non-crystalline SiO2 with 4.1 surface OH groups per square nanometer, reaction [C4H9O3P]H* + Ru(EtCp)(dmpd) → [C4H9O3P]Ru(EtCp)* + Hdmpd (Ru(EtCp)(dmpd) = (2,4-dimethylpentadienyl)(ethylcyclopentadienyl)ruthenium) at a full inhibitor layer of butylphosphonic acid (bound by BuPO3H2 + OH* → PC4H10O3* + H2O; 3.4 per nm²), cell footprint 1.45 nm², gas pressure set to 10 Pa | transition-state theory on optB88-vdW//r²SCAN+rVV10 (remark: not checked against measurements; one patch of a glass that a learned potential made; the separated products may be too high; the slab has a lower form; with estimated vibrations) | Arrhenius activation energy of desorption of the gaseous product (250 °C) 1.69 eV | log10 of the rate constant of desorption of the gaseous product in s⁻¹ (250 °C) -2.1